{"compound": "CdS", "space_group": "P42/mnm", "method": "r²SCAN+D3(BJ)", "remark": "doubtful: it includes the strain energy of another functional's geometry", "ΔHf [eV atom⁻¹]": -0.80, "observed": "CdS (α (hexagonal), P63mc): formation enthalpy -162 kJ/mol (298 K)"}
{"compound": "In2GaAl2P5", "space_group": "I-4m2, no. 119", "method": "r²SCAN+SOC", "ΔHf [eV atom⁻¹]": -0.54}
{"compound": "ZrMoSe4", "space_group": "P2/m", "method": "vdW-DF", "remark": "doubtful: it includes the strain energy of another functional's geometry", "ΔHf [eV atom⁻¹]": -0.80}
{"compound": "Pd2Si3", "space_group": "P63/mmc, no. 194", "method": "DFT (PBEsol)", "ΔHf [eV atom⁻¹]": -0.38}
{"compound": "Cd2Sn2PSb3", "space_group": "C2, no. 5", "method": "MACE-MPA-0+D3(BJ) (machine-learned potential)", "ΔHf [eV atom⁻¹]": 0.03}
{"compound": "ScNiNS", "space_group": "P4/mmm, no. 123", "method": "DFT (PBEsol)", "ΔHf [eV atom⁻¹]": -0.92}
{"compound": "V2SnPt2Te10", "space_group": "Cm, no. 8", "method": "rVV10", "ΔHf [eV atom⁻¹]": -0.24}
{"compound": "Y3Sc3Al2N8", "space_group": "R3m, no. 160", "method": "r²SCAN+D3(BJ)-ATM", "ΔHf [eV atom⁻¹]": -1.82}
{"compound": "MgLaIrGe2", "space_group": "C2", "method": "MACE-MPA-0 (machine-learned potential)", "ΔHf [eV atom⁻¹]": -0.67}
{"compound": "scandium(III) telluride", "space_group": "R-3c, no. 167", "method": "r²SCAN+rVV10", "remark": "doubtful: it includes the strain energy of another functional's geometry", "ΔHf [eV atom⁻¹]": -1.41}
{"compound": "RbLi2BrCl2", "space_group": "Immm, no. 71", "method": "DFT-LDA", "ΔHf [eV atom⁻¹]": -1.99}
{"compound": "Ce2ZrO6", "space_group": "P-3m1", "method": "r²SCAN+rVV10", "ΔHf [eV atom⁻¹]": -3.80}
{"compound": "Mg7CdO8", "space_group": "R-3m", "method": "r2SCAN meta-GGA", "ΔHf [eV atom⁻¹]": -2.79}
{"compound": "strontium hexafluorotitanate", "space_group": "Fm-3m, no. 225", "method": "HSE06 hybrid DFT", "remark": "doubtful: it includes the strain energy of another functional's geometry", "ΔHf [eV atom⁻¹]": -3.84}
{"compound": "SrCaZn2Cl8", "space_group": "I-4, no. 82", "method": "DFT (PBEsol)", "ΔHf [eV atom⁻¹]": -1.82}
{"compound": "Ca2ReO4", "space_group": "I4/mmm", "method": "r²SCAN+rVV10", "remark": "doubtful: it includes the strain energy of another functional's geometry", "ΔHf [eV atom⁻¹]": -2.49}